DFT results

- Mg3NP (space group Pm-3m): DFT-HSE06 density 2.749 g/cm³, mean distance to the nearest neighbour 2.244 Å, lattice constant a 4.145 Å, mean distance from the P site to its 12 nearest neighbours 2.931 Å